DFT results

Task: estimate the r2SCAN+rVV10 result for Pd substituting for Ti in TiS3 (space group P21/m) (1 in 8).
Answer: unit-cell edge length a 5.020 Å, unit-cell parameter b 3.425 Å, lattice parameter c 8.859 Å, ⟨d⟩ from the doped site to its 8 NNs 2.661 Å and relative change in volume per atom 1.632 %

Task: estimate the HSE06 result for a Zn-for-Cu substitution in HCuOF (space group P21/c) (1 of 8 replaced).
Answer: unit-cell edge length a 5.081 Å, unit-cell parameter b 6.433 Å, lattice parameter c 5.343 Å, ⟨d⟩ from the doped site to its 4 NNs 2.049 Å and relative change in volume per atom 0.495 %

Q: What does r²SCAN give for Pb substituting for Si (site 1 of 2) in SnSiGe2 (space group P-4m2) (1 in 8)?
A: The unit-cell edge length a is 4.153 Å, the lattice parameter c is 23.57 Å, the ⟨d⟩ from the doped site to its 4 NNs is 2.676 Å and the relative change in volume per atom is 2.347 %.

Q: What does r²SCAN give for Ga substituting for Hg in Rb2HgO2 (space group I4/mmm) (1 in 9)?
A: The unit-cell edge length a is 4.140 Å, the lattice parameter c is 14.21 Å, the ⟨d⟩ from the doped site to its 2 NNs is 1.760 Å and the relative change in volume per atom is -0.032 %.

Task: estimate the r²SCAN result for the Ca-Zn-Pb compound Ca5ZnPb3 (space group P63/mcm).
Answer: unit-cell edge length a 9.479 Å, lattice parameter c 6.870 Å, crystallographic density D_x 5.514 g/cm3, mean nearest-neighbour (NN) spacing 3.215 Å and shortest interatomic distance d_min 3.094 Å

Q: What does r²SCAN give for Ba6PtSb2 (space group P31m)?
A: The unit-cell edge length a is 9.150 Å and the lattice parameter c is 4.957 Å.

Q: What does r²SCAN give for a Bi-for-Sb substitution (next to 2 B) in In2BSb3 (space group I-4m2) (1 of 15 replaced)?
A: The unit-cell edge length a is 4.279 Å, the lattice parameter c is 19.11 Å, the ⟨d⟩ from the doped site to its 2 NNs is 2.582 Å and the relative change in volume per atom is 0.718 %.

Task: estimate the r²SCAN result for a sheet of Cu2SnCl6.
Answer: unit-cell edge length a 6.411 Å and geometric thickness (center to center of the outermost atoms) 2.870 Å

Q: What does r²SCAN give for a Ge-for-Al substitution in ordered CuGa0.5Al0.5Te2 (space group I-4) (1 of 4 replaced)?
A: The unit-cell edge length a is 6.055 Å, the lattice parameter c is 12.05 Å, the ⟨d⟩ from the doped site to its 4 NNs is 2.759 Å and the relative change in volume per atom is 0.849 %.

Q: What does r²SCAN give for a H-for-O substitution (4-fold site) in NiCu3O6 (nickel copper oxide) (space group Cmmm) (1 of 18 replaced) (remark: doubtful)?
A: The unit-cell edge length a is 7.127 Å, the unit-cell parameter b is 9.524 Å, the lattice parameter c is 2.847 Å, the ⟨d⟩ from the doped site to its 2 NNs is 1.670 Å and the relative change in volume per atom is -0.901 %.

Q: What does PBEsol give for a Re-for-Mo substitution in Nb-Mo-Pt compound NbMo2Pt (space group P42/mmc) (1 of 16 replaced)?
A: The unit-cell edge length a is 5.003 Å, the lattice parameter c is 5.025 Å, the ⟨d⟩ from the doped site to its 14 NNs is 2.902 Å and the relative change in volume per atom is -0.177 %.

Q: What does r²SCAN give for Pd3Se4 (space group C2/m)?
A: The unit-cell edge length a is 12.86 Å, the unit-cell parameter b is 3.834 Å, the lattice parameter c is 6.393 Å, the crystallographic density D_x is 7.642 g/cm3, the mean nearest-neighbour (NN) spacing is 2.547 Å and the lattice parameter β (conventional cell) is 118.9 deg.